First-principles data

a-InGaZnO4 (cooled at 3 K/ps) with interstitial H, model 3 (168 atoms/cell) by DD-PBE0 (remark: a learned potential made the glass; the activation energy is too high, to judge by measurements) → macroscopic migration barrier, highest saddle on the easiest long-range path minus deepest-site energy, q = +1 1.14 eV